DFT results

[DFT (r2SCAN)] V₄WMn₃ (space group P4/mmm): average Bader charge of V = 0.63 e, average Bader charge of W = -0.87 e, average Bader charge of Mn = -0.55 e
[DFT (r2SCAN)] RbSr2AtO6 (space group R-3): average Bader charge of Rb = 0.85 e, average Bader charge of Sr = 1.65 e, average Bader charge of At = 3.31 e, average Bader charge of O = -1.24 e